Calculated properties

SnF4(001) facet, reaction Sn(C2H5)2* + F* + C2H6(g) → Sn(C2H5)3* + HF(g) at a top Sn atom (originally bonded to 6 F), 1.65 nm² cell; RPBE//r2SCAN+rVV10 (remark: not checked against measurements; a state may be metastable); reaction energy of the ligand's uptake: 0.29 eV
ZnF2(101), reaction Zn(CH3)* + F* + Al(CH3)3(g) → Zn(CH3)2* + AlF(CH3)2(g) at a top Zn atom (originally bonded to 5 F), 1.32 nm² cell; HSE06-D3(BJ)//r2SCAN+rVV10 (remark: not checked against measurements; a state may be metastable); reaction energy of the ligand's uptake: 0.02 eV
fluorine-passivated α-Al2O3(0001) with 15.3 fluorine atoms per nm², reaction Al(CH3COO)* + F* + CH3COOH(g) → Al(CH3COO)2* + HF(g) at a top Al atom (originally bonded to 3 O and 3 F), 1.37 nm² cell; r2SCAN+rVV10 (remark: not checked against measurements); reaction energy of the ligand's uptake: 0.73 eV
YF3(010) with an extra YF3 formula unit, reaction Y(acac)* + F* + Hacac(g) → Y(acac)2* + HF(g) at the added Y atom (originally bonded to 6 F), 1.66 nm² cell; RPBE//r2SCAN+rVV10 (remark: not checked against measurements); reaction energy of the ligand's uptake: 1.38 eV
bare CaO(100) surface, reaction CaCl2* + NH3(g) → CaCl2(NH3)* at a top Ca atom (originally bonded to 5 O), 1.37 nm² cell; ωB97M-V//r2SCAN+rVV10 (remark: not checked against measurements; a state may be metastable); reaction energy of the ligand's uptake: -0.21 eV
GaF3(01-12) at its fivefold site, reaction GaBr2* + F* + HBr(g) → GaBr3* + HF(g) at a top Ga atom (originally bonded to 5 F), 2.01 nm² cell; rev-vdW-DF2//r2SCAN+rVV10 (remark: not checked against measurements; a state may be metastable); reaction energy of the ligand's uptake: 0.53 eV